DFT results

* Hg$_4$Be$_3$SnTe$_8$ (P$\bar{4}$): r2SCAN+rVV10 enthalpy of formation -0.18 eV per atom
* AgCuReCl$_6$ (P2$_1$): r2SCAN+rVV10 enthalpy of formation -0.80 eV per atom